DFT results

* unsupported 6-cation-layer Hf0.5Zr0.5O2 (101) slab cleaved from the tetragonal P42/nmc phase, indexed on a 3.6 × 3.6 × 5.2 Å cell, Hf and Zr in alternate planes, with 2 H2O taken up on each face, doped with 1 Sr for Hf and 1 O vacancy per 45 Å² cell, dopants in the second cation layer at the face with the higher vacuum level before doping: one-shot HSE06 on r2SCAN+rVV10 orbitals and geometries (remark: the same calculation in r2SCAN+rVV10 missed its lab check; includes a lasting rearrangement of the host) segregation energy from the film's middle (negative if favorable) -0.364 eV per Sr
* unsupported 6-cation-layer ZrO2 (101) slab cleaved from the tetragonal P42/nmc phase, indexed on a 3.6 × 3.6 × 5.2 Å cell, with 2 H2O taken up on each face, doped with 1 Sr for Zr and 1 O vacancy per 45 Å² cell, dopants in the outermost cation layer: PBEsol on r2SCAN+rVV10 geometries (remark: the same calculation in r2SCAN+rVV10 missed its lab check; includes a rearrangement of a face with the dopants in the middle) segregation energy from the film's middle (negative if favorable) -1.749 eV per Sr